Computed values

According to r2SCAN, In$_{4}$PAs$_{3}$ (space group Cm, #8) has an average of the 4 shortest interatomic distances from the In site of 2.623 angstrom.

According to PBE, In$_{4}$B$_{3}$P$_{7}$ (space group Cm, #8) has an average of the 4 shortest interatomic distances from the In site of 2.536 angstrom.

According to PBE, In$_{2}$AsP (space group P2$_{1}$/m, #11) has an average of the 4 shortest interatomic distances from the In site of 2.708 angstrom.

According to PBEsol, Sc$_{2}$InGaO$_{6}$ (space group Cm, #8) has an average of the 4 shortest interatomic distances from the In site of 2.016 angstrom.

At the PBE+D3(BJ) level, InTeI (space group P2$_{1}$/c, #14) shows an average of the 4 shortest interatomic distances from the In site of 2.895 angstrom.

According to PBEsol, GaInO$_{3}$ (space group C2/m, #12) has an average of the 4 shortest interatomic distances from the In site of 2.106 angstrom.

At the PBE+D3(BJ) level, InAl$_{2}$BN$_{4}$ (space group Cm, #8) shows an average of the 4 shortest interatomic distances from the In site of 2.123 angstrom.

At the PBEsol level, In$_{3}$BN$_{4}$ (space group Pm, #6) shows an average of the 4 shortest interatomic distances from the In site of 2.136 angstrom.

According to PBEsol, Ga2InBN4 (space group Pm) has an average of the 4 shortest interatomic distances from the In site of 2.092 angstrom.

At the r2SCAN level, GaIn3P4 (space group Cm) shows an average of the 4 shortest interatomic distances from the In site of 2.544 angstrom.

According to PBE, Y$_{2}$InBN$_{4}$ (space group Cm, #8) has an average of the 4 shortest interatomic distances from the In site of 2.206 angstrom.

At the PBE level, GaInN$_{2}$ (space group Cm, #8) shows an average of the 4 shortest interatomic distances from the In site of 2.158 angstrom.

At the PBEsol level, GaInB$_{2}$N$_{4}$ (space group Cm, #8) shows an average of the 4 shortest interatomic distances from the In site of 2.057 angstrom.

According to PBE, Ca3In2N4 (space group C2/c) has an average of the 4 shortest interatomic distances from the In site of 2.216 angstrom.

According to PBE, In5As3Sb2 (space group C2) has an average of the 4 shortest interatomic distances from the In site of 2.759 angstrom.